DFT results

DFT-HSE06 gives Mn3ReO8 (P-3m1) a calculated VBM–CBM gap of 0.96 eV.
r2SCAN+rVV10 predicts that InBi (P63mc) has a formation enthalpy of -0.03 eV atom⁻¹.
r2SCAN+rVV10 gives RuTaO5 (C2) a calculated VBM–CBM gap of 0.50 eV.
PET-MAD, harmonic, on a structure that the potential relaxed and DFT didn't predicts that RhSiSe3Cl (C2/m) has a wavenumber of the lowest-lying q = 0 optical phonon computed with an ML potential (negative for an unstable mode) of 23 cm^-1, a maximum phonon frequency at Γ from a machine-learned interatomic potential (no NAC) of 597 cm^-1, a lowest cell-doubling zone-boundary phonon frequency (MLIP, imaginary modes shown as negative) of 6 cm^-1, a most negative phonon frequency (MLIP, 0 if no imaginary modes) of 0 cm^-1, a MLIP maximum phonon frequency of 597 cm^-1 and an average phonon frequency from a machine-learning interatomic potential of 198 cm^-1.